1. Cu2GeSSe2 (Cm), Sb substituting for Ge, 1 in 5: r²SCAN ΔE_sub 0.3 eV